crystal & symmetry & case & functional & remark & result & expt. \\
\hline
InAl₂AsSb₂ & P1 & neutral O interstitial (Oᵢ), 48 atoms/cell & r²SCAN & - & largest shift of a host atom 0.761 Å & - \\
Y₅SiSe₅(100) surface & C2/m & d_slab = 12.1 Å & LDA & - & density of states within about 0.2 eV of the Fermi level 0.296 states/eV per atom & - \\
NaTlS₃ & Cm & neutral Na-on-Tl antisite defect (NaTl), 30 atoms/cell & DSH & - & calculated widest gap near the Fermi level 2.544 eV; calculated gap between filled and empty levels 2.544 eV & - \\
Ga₂SnTe & I4̄2d & - & r²SCAN & - & volume 30.0 Å³ per atom & - \\
CdO & Fm3̄m & Te-for-Cd substitution (TeCd), doped with 25% tellurium & PBEsol & - & density of states within about 0.4 eV of the Fermi level 0.307 states/eV per atom & - \\
In₅PAs₄(100) surface & I4/mmm & d_slab = 4.0 Å & WC & doubtful: it includes the strain energy of another functional's geometry & surface energy 0.54 J/m² & - \\
Y₂S₂Se(010) surface & Immm & d_slab = 10.7 Å & HSEsol & - & calculated smallest direct gap 3.028 eV & - \\
MgSc₂Si₂ & P4/mbm & - & r²SCAN & - & density of states within about 0.4 eV of the Fermi level 0.353 states/eV per atom & - \\
CsKMg₂Sb₂ & P4mm & neutral native Cs interstitial (Csᵢ), pure-element reservoirs, 24-atom supercell & PBEsol & - & formation energy 1.99 eV & - \\
FePd₄(110) surface & I4/m & d_slab = 8.6 Å & optPBE-vdW & - & work function 4.92 eV & - \\
CaMgP₂Se₆ & R3 & two-dimensional crystal, 4 monolayers & HSE06+D3 & - & ionization energy 6.87 eV & - \\
Ag₂Al₂Se₃Te & C2 & S-for-Te substitution (STe), substitution level 1/4 & r²SCAN & - & substitution energy -0.92 eV & - \\
hexagonal YH₃O₃ & - & Sr-for-Y substitution (SrY), substitution level 1/4 & mBJ & - & net spin moment of the cell 1 μB; largest spin moment on one atom 0.132 μB & - \\
Fe₃CoNi₆ & P2₁/m & - & PBEsol & - & lowest optical phonon at the zone centre (negative if imaginary) 120.5 cm⁻¹ & - \\
CuGa₂Te₄ & I4̄2m & - & r²SCAN & - & density of states within about 0.4 eV of the Fermi level 0.427 states/eV per atom & - \\
Sn₆Ge₉Si & Cm & neutral native Sn interstitial (Snᵢ), pure-element reservoirs, 32-atom supercell & rMS-RPBEl & doubtful: it includes the strain energy of another functional's geometry & formation energy 1.75 eV & - \\
Ba₂TiNbO₆ & P4/mmm & neutral native Ti interstitial (Tiᵢ), 30 atoms/cell & optB88-vdW & - & density of states within about 0.4 eV of the Fermi level 0.330 states/eV per atom & - \\
Sc₂Ir₃Zn(101̄0) surface & P3̄m1 & d_slab = 11.5 Å & PBEsol & - & density of states within about 0.2 eV of the Fermi level 0.503 states/eV per atom & - \\
Sc₃Zr₃MnSb₂ & P6̄2m & neutral Mn-on-Zr antisite defect (MnZr), pure-element reservoirs, 27-atom supercell & r²SCAN & - & formation energy 0.10 eV & - \\
β-Si₃N₄ & P6₃/m & - & HSE06 & - & lattice constant a 7.599 Å; lattice constant c 2.903 Å & a = 7.608, c = 2.911 Å (β (hP14)) \\
Mg₂Pd₅Au₅ & C2/m & neutral Au vacancy (VAu) (next to 2 Au, 4 Mg and 6 Pd), 36 atoms/cell & HSE12s & - & density of states within about 0.4 eV of the Fermi level 0.245 states/eV per atom & - \\
PbS₂ & Pa3̄ & In-for-Pb substitution (InPb), substitution level 1/16 & r²SCAN & - & calculated widest gap near the Fermi level 0.286 eV; calculated gap between filled and empty levels 0.000 eV & - \\
Ti₃CuAg₂S₈ & R3̄m & - & PBEsol & - & formation energy -0.89 eV per atom & - \\
GaPbIO₆ & P312 & - & BLYP & - & hole mass (harmonic mean over directions) 0.666 m_e & - \\